First-principles data

monoclinic In2TlCsI4 (P2/m), neutral I vacancy defect (next to 1 Cs, 3 In and 2 Tl), 32-atom cell by PBEsol → average outward movement of the atoms coordinating the defect site -0.293 angstrom, largest displacement of a host atom 1.114 angstrom
Ca2Zn3 (P4/mbm) by SevenNet-0 (machine-learned potential) (remark: doubtful: it relaxed to a cell whose proportions differ from the given one's by over 8%) → elastic stiffness constant C$_{44}$ 21.90 GPa, Poisson's ratio (Voigt–Reuss–Hill average) 0.363, polycrystalline P-wave velocity 3.596 km s⁻¹, transverse elastic wave velocity in the polycrystal 1.666 km s⁻¹, Θ$_{D}$ (elastic) 194.8 K
AlGa$_{3}$BAs$_{5}$ (Cm) by PBEsol (remark: without LO-TO splitting) → ω$_{max}$(Γ) 596 cm^-1
InFeHf$_{2}$ (P4/mmm), substitutional Co on the Fe site, 25% Co by MS-PBEl (remark: doubtful) → total magnetization of the cell 2.033 μB